Q: What does DFT-PBE give for CoLi8O6 in P63cm (uniaxially strained by +2% along [0001]) (remark: doubtful)?
A: The calculated E_gap is 0.21 eV.

Task: estimate the DFT-PBEsol result for BeLa3PS4 in P-43m (+1% isotropic strain within the (001) plane).
Answer: calculated E_gap 1.47 eV